Ca3MgTcO6 [R-3c] by hybrid DFT (HSE06) => calculated smallest direct gap 3.32 eV
Rb6PbMgSc4S12 [P-1], (-211) surface by DFT (r2SCAN) => surface energy per unit area 0.29 J/m^2
Ga₆Se [Pmna] by DFT (r2SCAN) => V/N 24.6 Å^3/atom
Ta₃B [Pmmn] by DFT (r2SCAN) => V/N 14.7 Å^3/atom
Mn₃WN₄ [I-42m] by DFT (r2SCAN) => magnetic moment per atom 0.00 μB per atom
Ag₂Ir₂O₅ [Cmc2₁] by DFT (r2SCAN) => magnetic moment per atom 0.08 μB per atom
RbTl₂Fe₃O₆ [P2₁] by r²SCAN+rVV10 => E_f -1.47 eV/atom
Be₇B₂C₃ [P6₃mc], (10-10) surface plane by DFT (r2SCAN) => VBM depth below vacuum 3.58 eV